| compound | space group | functional | number of 5d electrons per thulium atom in filled states | normalized first moment of the occupied Tm 5d projected density of states about EF [eV] | number of 5s electrons per indium atom in filled states | normalized first moment of the occupied In 5s projected density of states about EF [eV] | number of 5p electrons per indium atom in filled states | normalized first moment of the occupied In 5p projected density of states about EF [eV] |
|---|---|---|---|---|---|---|---|---|
| Tm3InN | Pm-3m | r²SCAN | 1.9 | -2.66 | 1.1 | -6.34 | 2.6 | -2.15 |